Simulation summary

[r2SCAN+rVV10] Si0.5Ge0.5(100)-(2×1), with one H on each dimer atom, etch step (*Si)Ge(OH)3 + H2O(g) + H2O(g) → *SiH + Ge(OH)4(g) + H2O(g) (H2O breaking the last Ge-Si back bond, with a second H2O as the proton's relay; once the site has reacted with 2 H2O), at the Ge that starts bonded to O at 1.78, O at 1.79, O at 1.80 and Si at 2.39 Å, whose 2.39 Å bond breaks, 1.22 nm² cell (remark: may include the relief of strain in an etched pit; one random arrangement of the alloy): zero-point correction ΔE_ZPE to the energy of reaction from isolated reactants to isolated products = -0.02 eV
[r2SCAN+rVV10] Ge(111), with one H on each top Ge atom, etch step (*Ge)GeF3 + F(g) → *Ge• + GeF4(g) (F• breaking the last Ge-Ge back bond; once the site has reacted with 2 HF), 1.25 nm² cell (remark: its electronic state is in doubt): reaction ZPE change, ΔZPE_rxn (separated products minus separated reactants) = 0.04 eV
[r2SCAN+rVV10] otherwise H-terminated Ge(001)-(2×1), reaction Br* + H* → HBr(g) (recombinative desorption) at facing atoms of two dimer rows (Ge-Br and Sn-H), periodic surface cell, 2.56 nm² (remark: a state with two lone dangling bonds may have a lower, spin-polarized form): ΔZPE of reaction (to separated products) = -0.04 eV
[r2SCAN+rVV10] β-ZrF₄(100) with one additional formula unit of ZrF₄, ligand transfer F* + AlCl(CH3)2 → CH3* + AlFCl(CH3), which hands CH3 to the added Zr atom (originally bonded to 6 F), 1.54 nm^2 surface supercell (remark: a surface atom is also pulled from its site; the product has a lower form): reaction ZPE change, ΔZPE_rxn (separated products minus separated reactants) = -0.02 eV
[r2SCAN+rVV10] unpassivated In₀.₅Ga₀.₅As(110) surface, etch step (*As)(*Br)GaBr2 → the surface without it + GaBr3(g) (GaBr3 leaving; once the site has reacted with 3 Br2), supercell cross-section 1.46 nm² (remark: the alloy is an ordered stand-in): ΔZPE of reaction to the separated products = -0.02 eV
[r2SCAN+rVV10] hydroxylated wurtzite ZnO(0001), with 5.6 bridging OH per nm², reaction OH* + AcOH → OAc* + H2O (surface group's replacement), 1.08 nm² cell (remark: the polar slab has an unscreened field; the product isn't quite the equation's): difference in zero-point energy between the separated products and the separated reactants (products minus reactants) = -0.06 eV
[r2SCAN+rVV10] (0001) surface of β-Si₃N₄ with 6.0 NH₂ nm⁻² and 6.0 NH nm⁻², etch step (*N)2(*NH)SiF + HCl(g) → (*N)(*NH)SiClF + *NH (HCl breaking the Si-N back bond (to *N)), 1.50 nm^2 surface supercell: ΔE_ZPE for the reaction, from isolated reactants to product = 0.14 eV
[r2SCAN+rVV10] Si(111), with one H on each top Si atom, etch step (*Si)3Si• + XeF2(g) → (*Si)3SiF + XeF(g) (the dangling bond taking F from XeF2), 1.15 nm² cell (remark: other bonds change too): zero-point correction ΔE_ZPE to the energy of reaction from isolated reactants to isolated products = 0.00 eV
[r2SCAN+rVV10] bare (100) facet of TiN, etch step XeF2(g) → 2 F (each on 1 Ti) + Xe (near the surface, with no covalent bond to it) (XeF2 breaking its Xe-F bond), 1.16 nm^2 surface supercell: ΔE_ZPE for the reaction, from isolated reactants to product = 0.02 eV
[r2SCAN+rVV10] hydroxylated monoclinic-phase ZrO₂ (-111), bridging OH site density 4.5 per nm², reaction O-H* + O-ZrBr3* → (O)2ZrBr2* + HBr (later ligand exchange; following O-H* + ZrBr4 → O-ZrBr3* + HBr; the grafted Zr is bonded to two O and one OH of the surface), periodic surface cell, 1.33 nm² (remark: may be largely strain; the initial surface has a lower form): ΔZPE of reaction (to separated products) = -0.16 eV
[r2SCAN+rVV10] bare Pt(111), reaction Ta(NMe2)5 → Ta(NMe2)4* + NMe2* (dissociative adsorption), 1.07 nm² cell (remark: its electronic state is in doubt): change in zero-point energy from the separated reactants to the product = -0.05 eV
[r2SCAN+rVV10] a-La₂Si₂O₇, reaction Si-O + CH3OH → Si-OCH3 + H-O of one molecule with one Si-O bond, for a representative 1.64 Å bond between the Si under attack (bound to 4 O) and the leaving-group O (bound to 1 Si and 2 La, at 95° and 118° to the bond) (remark: a learned potential made the glass; other bonds change too; the molecule splits at another bond first): change in zero-point energy on reaction (from the free molecule and the empty glass) = 0.15 eV
[r2SCAN+rVV10] bare rutile GeO2(110), etch step *GeBr3 + HBr(g) → *GeBr3-Br + H (on 1 O) (HBr splitting its H-Br bond; once the site has reacted with 3 HBr), 1.07 nm² cell (remark: other bonds change too; sensitive to the slab's thickness): ΔZPE_rxn (separated reactants → product) = 0.16 eV
[r2SCAN+rVV10] HfF₄ (100), ligand transfer F* + CH3COOH → CH3COO* + HF, which hands CH3COO to a top Hf atom (originally bonded to 6 F), 1.52 nm^2 surface supercell (remark: the product has a lower form): reaction ZPE change, ΔZPE_rxn (separated products minus separated reactants) = -0.06 eV
[r2SCAN+rVV10] monolayer MoS2, with one top S in 16 missing, reaction H2 → H* + H* (dissociative adsorption), slab area 1.40 nm² per cell (remark: a much lower form of the product may exist; a structure isn't fully relaxed): ZPE contribution to the product energy relative to the separated reactants = 0.10 eV
[r2SCAN+rVV10] bare InAs(110), etch step *InBr2 + Br2(g) → *InBr2-Br + Br (on 1 As), where Br is shared with In (Br2 splitting its Br-Br bond; once the site has reacted with 2 Br2), 1.57 nm² cell: ΔE_ZPE for the reaction, from isolated reactants to product = 0.01 eV